First-principles data

Within DD-PBE0 on HSE06 geometries, the V_N–Si_Al complex in w-AlN (charge +1, spin 1/2, about Cs symmetry, nucleus: N with 4 Al at 1.88 to 1.90 Å, 4.88 Å from the atom with the most spin, mean of 2 alike) is found to have an isotropic ¹⁴N hyperfine coupling a of 13.7 MHz, an axial ¹⁴N hyperfine coupling b (A∥ = a + 2b) of 1.92 MHz, a quadrupole coupling eQVzz/h of ¹⁴N of 0.12 MHz and a net spin on the atom (in its Voronoi cell) of 0.042 electrons.